formula & symmetry & system & experiment & theory & remark & result \\
\hline
tetragonal scandium tantalate (ScTaO₄) & I4̄m2, no. 119 & point defect F_O (next to 1 Sc and 2 Ta), 25% F doping & - & HSE & doubtful: the moment doesn't fit the electron count, so bands are partly filled on this k-mesh & calculated maximum bandgap in the neighbourhood of the Fermi energy 3.221 eV; calculated occupied-unoccupied gap 0.000 eV; total spin moment ms of the cell 0.625 μ_B; maximum atom-resolved spin moment 0.482 μ_B \\
orthorhombic cadmium diphosphide & - & point defect Sb_P (site 2 of 2), 1 out of 16 & undoped CdP2 (phase not stated): band gap = 1.93 eV (approximate) & HSE06@PBE & - & calculated maximum bandgap in the neighbourhood of the Fermi energy 2.002 eV; calculated occupied-unoccupied gap 2.002 eV \\
trigonal Mo1 Se2 Te2 W1 & P3m1, no. 156 & point defect As_Te (next to 3 W), 1 out of 8 & - & rev-vdW-DF2 & - & calculated maximum bandgap in the neighbourhood of the Fermi energy 0.413 eV; calculated occupied-unoccupied gap 0.000 eV \\
Sb4SeTe5 & P1 & neutral Sb vacancy (site 2 of 4), 30-atom cell & - & GGA-PBE & - & calculated maximum bandgap in the neighbourhood of the Fermi energy 0.477 eV; calculated occupied-unoccupied gap 0.000 eV \\
monoclinic Hf1 O8 Ti3 & Cm, no. 8 & - & - & HSE & - & calculated maximum bandgap in the neighbourhood of the Fermi energy 3.837 eV; calculated occupied-unoccupied gap 3.837 eV \\
tetragonal Cu1 Ga1 S4 Zn2 & I4̄2m, no. 121 & point defect Ag_Zn, 1 out of 8 & - & r²SCAN & - & calculated maximum bandgap in the neighbourhood of the Fermi energy 1.726 eV; calculated occupied-unoccupied gap 0.000 eV \\
monoclinic N2 Nb1 Ta1 & Cm, no. 8 & point defect Mo_Ta (site 2 of 2), 1 out of 8 & - & RPBE & - & calculated maximum bandgap in the neighbourhood of the Fermi energy 0.420 eV; calculated occupied-unoccupied gap 0.000 eV \\
orthorhombic silicon diselenide & - & point defect Al_Si, 25% Al-doped, under +1% (100) epitaxial strain & undoped SiSe2 (phase not stated): band gap = 2.4 eV & PBEsol+D3 & - & calculated maximum bandgap in the neighbourhood of the Fermi energy 1.619 eV; calculated occupied-unoccupied gap 0.000 eV \\
kesterite-type CZTS & - & - & - & vdW-DF2 & - & calculated maximum bandgap in the neighbourhood of the Fermi energy 0.518 eV; calculated occupied-unoccupied gap 0.378 eV \\
wurtzite aluminum phosphide & - & neutral point defect P_Al, simulation box of 36 atoms & undoped AlP (zincblende, F-43m): band gap = 2.43 eV (300 K, indirect) & GGA-PBEsol & - & calculated maximum bandgap in the neighbourhood of the Fermi energy 0.572 eV; calculated occupied-unoccupied gap 0.493 eV \\
trigonal Cd2 Hg1 Se1 Te2 & P3m1, no. 156 & - & - & HSE & - & calculated maximum bandgap in the neighbourhood of the Fermi energy 0.389 eV; calculated occupied-unoccupied gap 0.389 eV \\
MgZnAl4O8 & F-43m & neutral Zn-on-Al antisite, 28-atom cell & - & GGA-PBEsol & doubtful: the moment doesn't fit the electron count, so bands are partly filled on this k-mesh & calculated maximum bandgap in the neighbourhood of the Fermi energy 3.679 eV; calculated occupied-unoccupied gap 0.000 eV \\
Hf3 S4 Se2 & - & neutral point defect V_S (site 2 of 2) in a sheet, simulation box of 27 atoms & - & GGA-PBE & - & calculated maximum bandgap in the neighbourhood of the Fermi energy 0.937 eV; calculated occupied-unoccupied gap 0.000 eV \\
monoclinic bismuth tetratitanate (Bi₂Ti₄O₁₁) & C2/m, no. 12 & - & Bi2Ti4O11 (monoclinic, C2/c): optical gap = 3.24 eV (powder, UV-Vis diffuse reflectance) & PBE0 & - & calculated maximum bandgap in the neighbourhood of the Fermi energy 4.239 eV; calculated occupied-unoccupied gap 4.239 eV \\
BP & I-4m2 & under +1.5% of biaxial strain in the (001) plane & unstrained BP (adamantine, F-43m): band gap = 2.0 eV (300 K) & LAK & - & calculated maximum bandgap in the neighbourhood of the Fermi energy 1.478 eV; calculated occupied-unoccupied gap 1.478 eV \\
orthorhombic O6 Si2 Ti1 & C222, no. 21 & - & - & mBJ & - & calculated maximum bandgap in the neighbourhood of the Fermi energy 5.163 eV; calculated occupied-unoccupied gap 5.163 eV \\